Calculated properties

SG4 predicts that RbUO3Cl (space group P21/m) (+3% uniaxial strain along [100]) has a direction-averaged optical dielectric constant of 3.494 and a static refractive index n(0) averaged over directions of 1.869.

RPA@r2SCAN predicts that CaPS3 (space group R-3) has a formation energy per atom of -1.25 eV per atom.

HSE06 gives beta-TaNO (at 10 GPa) a me* of 0.78 m₀.

r²SCAN predicts that Ba2AuO2I (space group R-3m) has a Hill shear modulus of 14.22 GPa, an E_VRH of 38.35 GPa, an elastic constant C11 of 66.84 GPa, an elastic constant C12 of 36.59 GPa and an elastic constant C13 of 26.97 GPa.